The etch step (*Si)Si(OH)3 + HF(g) → *SiH + SiF(OH)3(g) (HF breaking the last Si-Si back bond) on Si(111), with one H on each top Si atom (1.15 nm² cell) was studied in r²SCAN+rVV10 (remark: its k-points omit Γ, so the gap may be too wide), where its lowest unoccupied level of the slab (after the step, with any gaseous product gone, relative to vacuum) equals -3.62 eV.